Calculated properties

r²SCAN+rVV10 run on CuRhCl4 (#2) finished: average QTAIM atomic volume of Cu = 13.7 Å³, average QTAIM atomic volume of Rh = 13.4 Å³, average QTAIM atomic volume of Cl = 23.5 Å³
DFT (r2SCAN) run on Y2Pt4Zn3Ga (P-4m2) finished: average QTAIM atomic volume of Y = 15.5 Å³, average QTAIM atomic volume of Pt = 24.0 Å³, average QTAIM atomic volume of Zn = 13.1 Å³, average QTAIM atomic volume of Ga = 14.4 Å³